First-principles data

Pb-doped polar orthorhombic HfO2 (Pca2₁) with Pb on 6.25% of cation sites and charge-compensating vacancies on 3.12% of O sites, zero external stress, single Hf30Pb2O62 SQS cell, concerted ferroelectric switching via tetragonal geometry / r2SCAN+rVV10 (remark: not checked against measurements; the tetragonal structure is distorted) / energy barrier to polarisation reversal, ΔEb 97.1 meV per formula unit / total energy change on polarization reversal with the dopant configuration frozen 89.2 meV per formula unit / c-axis spontaneous polarization, half the polarization change on switching 43.0 μC/cm2
wurtzite-type AlN with magnesium substituted on 16.7% and tantalum on 8.33% of the cation sites, (0001) film with εxx = εyy = +2% in the film plane, one Al36Mg8Ta4N48 SQS supercell, all dipoles reversed together via the layered hexagonal structure / HSE06 on r2SCAN+rVV10 geometries (remark: not checked against measurements) / energy barrier to polarisation reversal, ΔEb 184.0 meV per formula unit
polar o-ZrO2 co-doped with cation-site Sc (3.12%) and anion-site F (1.56%), stress-free boundary conditions, one quasirandom Zr31ScO63F simulation cell, whole-cell polarization switching that swaps polar and spacer layers / r2SCAN+rVV10 (remark: not checked against measurements; another path to the same state is lower) / energy barrier to polarisation reversal, ΔEb 111.5 meV per formula unit
AlN (wurtzite), B content 2.08% of cation sites, zero stress, single Al47BN48 SQS, homogeneous polarization switching via the nonpolar h-BN-like phase / PBEsol (remark: not checked against measurements) / energy barrier to polarisation reversal, ΔEb 207.3 meV per formula unit / total energy change on polarization reversal with the dopant configuration frozen 0.0 meV per formula unit
AlN (wurtzite), Sc content 8.33% of cation sites, zero stress, single Al44Sc4N48 SQS, lowest-energy unconstrained switching path found, 48 f.u. reversed / HSE06 on r2SCAN+rVV10 geometries (remark: not checked against measurements) / energy barrier to polarisation reversal, ΔEb 79.9 meV per formula unit
polar o-HfO2 with 9.38% of the cations replaced by Ti, zero stress, single Hf29Ti3O64 SQS, lowest-energy unconstrained switching path found, 32 f.u. reversed / LDA (remark: not checked against measurements; the saddle is unconfirmed) / energy barrier to polarisation reversal, ΔEb 52.5 meV per formula unit
Gd- and Nb-codoped o-Hf0.5Zr0.5O2 (Pca2₁), Gd at 12.5% and Nb at 12.5% of the cation sublattice, zero stress, single Hf12Zr12Gd4Nb4O64 SQS, lowest-energy unconstrained switching path found, 32 f.u. reversed / HSE06 on r2SCAN+rVV10 geometries (remark: not checked against measurements) / energy barrier to polarisation reversal, ΔEb 5.4 meV per formula unit
In- and Ta-codoped o-ZrO2 (Pca2₁), In at 6.25% and Ta at 6.25% of the cation sublattice, zero external stress, single Zr28In2Ta2O64 SQS cell, concerted ferroelectric switching via tetragonal geometry / HSE06 on r2SCAN+rVV10 geometries (remark: not checked against measurements) / energy barrier to polarisation reversal, ΔEb 41.2 meV per formula unit
wurtzite GaN with Ca on 8.33% of the cation sites and Ti on 8.33% of the cation sites, stress-free, one quasi-random Ga40Ca4Ti4N48 cell, lowest unconstrained path found for polarization reversal in 48 formula units / PBEsol (remark: not checked against measurements) / energy barrier to polarisation reversal, ΔEb 85.0 meV per formula unit
Al0.75Sc0.25N (wurtzite), Ga content 16.7% of cation sites, (0001) film, +1% biaxial strain, one Al28Sc12Ga8N48 SQS, lowest-barrier unconstrained switching path found, 48 f.u. / r2SCAN+rVV10 (remark: not checked against measurements) / energy barrier to polarisation reversal, ΔEb 77.5 meV per formula unit
Pb-doped polar orthorhombic ZrO2 (Pca2₁) with Pb on 3.12% of cation sites and charge-compensating vacancies on 1.56% of O sites, stress-free boundary conditions, one quasirandom Zr31PbO63 simulation cell, whole-cell polarization switching that swaps polar and spacer layers / r2SCAN (remark: not checked against measurements) / energy barrier to polarisation reversal, ΔEb 47.1 meV per formula unit / total energy change on polarization reversal with the dopant configuration frozen 24.2 meV per formula unit / c-axis spontaneous polarization, half the polarization change on switching 47.1 μC/cm2
wurtzite-type AlN with magnesium substituted on 4.17% and tin on 4.17% of the cation sites, zero stress, single Al44Mg2Sn2N48 SQS, homogeneous polarization switching via the nonpolar h-BN-like phase / r2SCAN (remark: not checked against measurements) / energy barrier to polarisation reversal, ΔEb 236.2 meV per formula unit / total energy change on polarization reversal with the dopant configuration frozen 2.1 meV per formula unit / c-axis spontaneous polarization, half the polarization change on switching 132.5 μC/cm2